RuI2Cl [Amm2] | r2SCAN+rVV10 | interband ε2 (0.5 eV): 4.1 | interband ε2 (0.75 eV): 3.3 | interband ε2 (1 eV): 1.0 | interband ε2 (1.25 eV): 2.1 | interband ε2 (1.5 eV): 3.2 | interband ε2 (2 eV): 5.1
BaPd2In2 [I4/mmm, no. 139] | r²SCAN | interband ε2 (0.5 eV): 42 | interband ε2 (0.75 eV): 45 | interband ε2 (1 eV): 32 | interband ε2 (1.25 eV): 23 | interband ε2 (1.5 eV): 20 | interband ε2 (2 eV): 7.4